Simulation summary

Q: What does r2SCAN meta-GGA give for iridium-193 Mössbauer spectra of intermetallic Tm₅Ir₂ (C2/c, #15)?
A: The QS(Ir) is 3.25 mm/s, the V_zz at the Ir nucleus is 20.4 ×10²¹ V/m² and the Ir-site field-gradient asymmetry parameter is 0.46.

Task: estimate the r2SCAN meta-GGA result for iridium-193 Mössbauer spectra of intermetallic HfNiIr (Cmcm, #63).
Answer: QS(Ir) -3.05 mm/s, V_zz at the Ir nucleus -19.4 ×10²¹ V/m² and Ir-site field-gradient asymmetry parameter 0.33

Q: What does r2SCAN+rVV10 give for the 197Au Mössbauer spectrum of RbAuBr6 (P-1)?
A: The QS(Au) is 0.70 mm/s, the V_zz at the Au nucleus is 5.76 ×10²¹ V/m² and the Au-site field-gradient asymmetry parameter is 0.97.

Task: estimate the r2SCAN meta-GGA result for gold-197 Mössbauer spectra of intermetallic Y₃Mg₃Rh₂Au (P6̄2m, #189).
Answer: QS(Au) 1.43 mm/s, V_zz at the Au nucleus 13.5 ×10²¹ V/m² and Au-site field-gradient asymmetry parameter 0.00

Task: estimate the r2SCAN+rVV10 result for iridium-193 Mössbauer spectra of platinum iridium telluride PtIr₂Te₆ (C2/m, #12).
Answer: QS(Ir) -1.45 mm/s, V_zz at the Ir nucleus -9.23 ×10²¹ V/m² and Ir-site field-gradient asymmetry parameter 0.31

Task: estimate the r2SCAN meta-GGA result for iridium-193 Mössbauer spectra of intermetallic Zr₇Ir₃ (P6₃mc, #186).
Answer: QS(Ir) 6.39 mm/s, V_zz at the Ir nucleus 41.0 ×10²¹ V/m² and Ir-site field-gradient asymmetry parameter 0.25

Task: estimate the r2SCAN meta-GGA result for gold-197 Mössbauer spectra of intermetallic Au₂Sn (I4/mmm, #139).
Answer: QS(Au) -1.74 mm/s, V_zz at the Au nucleus -16.4 ×10²¹ V/m² and Au-site field-gradient asymmetry parameter 0.00

Q: What does r2SCAN meta-GGA give for iridium-193 Mössbauer spectra of intermetallic MgWIr₂ (P4/mmm, #123)?
A: The QS(Ir) is 2.92 mm/s, the V_zz at the Ir nucleus is 19.0 ×10²¹ V/m² and the Ir-site field-gradient asymmetry parameter is 0.00.

Q: What does r2SCAN meta-GGA give for iridium-193 Mössbauer spectra of intermetallic CrRh₄IrGa₂ (P4/mmm, #123)?
A: The QS(Ir) is -1.70 mm/s, the V_zz at the Ir nucleus is -11.0 ×10²¹ V/m² and the Ir-site field-gradient asymmetry parameter is 0.00.

Task: estimate the r2SCAN meta-GGA result for the 193Ir Mössbauer spectrum of Sc4RuIr2 (R-3m).
Answer: QS(Ir) -0.11 mm/s, V_zz at the Ir nucleus -0.72 ×10²¹ V/m² and Ir-site field-gradient asymmetry parameter 0.00

Task: estimate the r2SCAN meta-GGA result for gold-197 Mössbauer spectra of intermetallic HfRhPtAu (I4̄m2, #119).
Answer: QS(Au) -2.21 mm/s, V_zz at the Au nucleus -20.9 ×10²¹ V/m² and Au-site field-gradient asymmetry parameter 0.00

Q: What does r2SCAN meta-GGA give for gold-197 Mössbauer spectra of silver palladium gold oxide AgPdAuO₄ (Imma, #74)?
A: The QS(Au) is 2.08 mm/s, the V_zz at the Au nucleus is 17.2 ×10²¹ V/m² and the Au-site field-gradient asymmetry parameter is 0.93.

Q: What does r2SCAN meta-GGA give for the 197Au Mössbauer spectrum of BaAg2Au (R3m)?
A: The QS(Au) is 2.41 mm/s, the V_zz at the Au nucleus is 22.7 ×10²¹ V/m² and the Au-site field-gradient asymmetry parameter is 0.00.

Q: What does r2SCAN meta-GGA give for the 197Au Mössbauer spectrum of Sc2RuAu (P4/mmm)?
A: The QS(Au) is 0.92 mm/s, the V_zz at the Au nucleus is 8.72 ×10²¹ V/m² and the Au-site field-gradient asymmetry parameter is 0.00.

Task: estimate the r2SCAN meta-GGA result for gold-197 Mössbauer spectra of intermetallic LaAuAl₂ (Cmcm, #63).
Answer: QS(Au) 0.84 mm/s, V_zz at the Au nucleus 6.98 ×10²¹ V/m² and Au-site field-gradient asymmetry parameter 0.94

Task: estimate the r2SCAN meta-GGA result for gold-197 Mössbauer spectra of lithium gold neptunium oxide Li₂AuNpO₆ (C2/m, #12).
Answer: QS(Au) 1.32 mm/s, V_zz at the Au nucleus 11.9 ×10²¹ V/m² and Au-site field-gradient asymmetry parameter 0.55

Q: What does r2SCAN+rVV10 give for the 193Ir Mössbauer spectrum of Ba2IrAgN (P4/mmm)?
A: The QS(Ir) is -8.95 mm/s, the V_zz at the Ir nucleus is -58.0 ×10²¹ V/m² and the Ir-site field-gradient asymmetry parameter is 0.00.

Q: What does r2SCAN+rVV10 give for iridium-193 Mössbauer spectra of palladium iridium selenide Pd₃IrSe₈ (R3̄m, #166)?
A: The QS(Ir) is 1.79 mm/s, the V_zz at the Ir nucleus is 11.6 ×10²¹ V/m² and the Ir-site field-gradient asymmetry parameter is 0.00.

Task: estimate the r2SCAN meta-GGA result for iridium-193 Mössbauer spectra of lanthanum iridium silicide La₂IrSi (Amm2, #38).
Answer: QS(Ir) -4.67 mm/s, V_zz at the Ir nucleus -30.0 ×10²¹ V/m² and Ir-site field-gradient asymmetry parameter 0.22

Q: What does r2SCAN meta-GGA give for iridium-193 Mössbauer spectra of lanthanum iridium germanide La₃Ir₂Ge₇ (Cmmm, #65)?
A: The QS(Ir) is -0.91 mm/s, the V_zz at the Ir nucleus is -5.89 ×10²¹ V/m² and the Ir-site field-gradient asymmetry parameter is 0.15.

Task: estimate the r2SCAN+rVV10 result for the 193Ir Mössbauer spectrum of Gd6IrI10 (P-1).
Answer: QS(Ir) 6.64 mm/s, V_zz at the Ir nucleus 42.1 ×10²¹ V/m² and Ir-site field-gradient asymmetry parameter 0.39

Q: What does r2SCAN meta-GGA give for gold-197 Mössbauer spectra of potassium gold zirconium sulfide KAuZrS₃ (P2₁/m, #11)?
A: The QS(Au) is 2.55 mm/s, the V_zz at the Au nucleus is 24.0 ×10²¹ V/m² and the Au-site field-gradient asymmetry parameter is 0.12.

Q: What does r2SCAN meta-GGA give for iridium-193 Mössbauer spectra of zirconium iridium carbide Zr₃IrC (Cmcm, #63)?
A: The QS(Ir) is 4.62 mm/s, the V_zz at the Ir nucleus is 28.6 ×10²¹ V/m² and the Ir-site field-gradient asymmetry parameter is 0.54.

Task: estimate the r2SCAN+rVV10 result for the 193Ir Mössbauer spectrum of CsRb2IrBr6 (Pmmn).
Answer: QS(Ir) 0.17 mm/s, V_zz at the Ir nucleus 1.13 ×10²¹ V/m² and Ir-site field-gradient asymmetry parameter 0.05